antipolar Pbca Hf0.5Zr0.5O2 with a cation-site Ge fraction of 3.12% and an uncompensated O-site vacancy fraction of 1.56%, fully relaxed Zr16Hf15GeO63 supercell, one special quasi-random structure by r2SCAN+rVV10 -> effective coordination number of oxygen 3.4, mean bond distance of O to its bonded neighbours 2.134 Å